Computed values

At the r²SCAN+D3(BJ) level, trigonal WTiS$_{2}$Se$_{2}$ in P3m1, no. 156 shows a min. optical phonon freq. at Γ (imag. as negative) of 24.94 cm-1.
According to MS-PBEl, hexagonal ZrZnCu in P-6m2, no. 187 (in the unit cell of ZrAuCu) has a calculated E$_{gap}$ of 0.00 eV.